Crystal, Space group, System, Theory, Result
IrMg3Pt2Y3, "P-62m, No. 189", "(10-10) surface plane, 12.6 Å film", HISS, density of states N(E) averaged over approximately EF ± 0.2 eV 0.486 states/eV per atom
TiZnZr4, "Cmmm, No. 65", -, r2SCAN meta-GGA, unit cell dimension a 4.383 Å; b-axis length 12.97 Å; lattice parameter c 4.342 Å; density 6.432 g/cm^3; average distance from each atom to its closest neighbor 2.994 Å; smallest interatomic separation 2.987 Å
Ag2BaBi2, "P4/nmm, No. 129", "(100) surface plane, 4.9 Å film", HSE12s, theoretical electronic band gap 0.00 eV
Ge3La2Zn6, "P-62m, No. 189", "(10-10) surface plane, 13.2 Å film", r2SCAN meta-GGA, density of states N(E) averaged over approximately EF ± 0.2 eV 0.343 states/eV per atom
Sc4Te4Se, C2/m, "P substituting for Te (5-fold site), 1 in 12", r2SCAN meta-GGA, unit cell dimension a 13.44 Å; b-axis length 4.042 Å; lattice parameter c 9.954 Å; mean dopant–neighbour distance over the 5 closest atoms 2.619 Å; relative change in volume per atom -1.447 %
BaVS3, C2221, "(110) surface, 11.4 Å film", HSE06 hybrid DFT, largest single-site spin moment (m_max) 1.028 Bohr magnetons
Pb4S5Sn, "C2/m, No. 12", "chlorine-for-sulfur substitution (Cl_S) (next to 5 Pb and 1 Sn), 1 in 15", PET-MAD-S 1.6 (machine-learned potential), substitution energy -0.45 eV
Hf3S4Se4Ti, "Cm, No. 8", "2D sheet, 1 layer", rVV10, harmonic mean of the directional hole effective masses 0.181 mₑ
AgBi2Cs3K2, "C2/m, No. 12", -, HSE06 hybrid DFT, theoretical electronic band gap 0.99 eV
CHf2Si, "P6_3/mmc, No. 194", "(11-20) surface plane, 4.9 Å film", HSE06 hybrid DFT, vacuum work function 3.22 eV
rock-salt gallium telluride, "Fm-3m, No. 225", "nickel-for-gallium substitution (Ni_Ga), 1 in 16", MACE-MPA-0 (machine-learned potential), substitution energy 0.69 eV
C2Ge5Si6Sn, "R3m, No. 160", "lead-for-silicon substitution (Pb_Si) (site 5 of 6), 1 in 18", HSE06 hybrid DFT, substitution energy 1.55 eV